Simulation summary

| Compound | Case | Theory | Remark | ¹⁷O A$_{iso}$ [MHz] | Anisotropic ¹⁷O hyperfine coupling constant b (A∥ = a + 2b) [MHz] |
|---|---|---|---|---|---|
| anatase (titanium(IV) oxide) | nickel on the titanium site (NiTi), charge +1, spin 1/2, about Cs symmetry, nucleus: O with 3 Ti at 1.92 to 2.00 Å, 2.74 Å from the atom with the most spin, mean of 2 alike | r²SCAN on HSE06 geometries | a lower, rearranged state exists; in a test radical the isotropic part was over 25% off the all-electron value | -9.17 | -6.77 |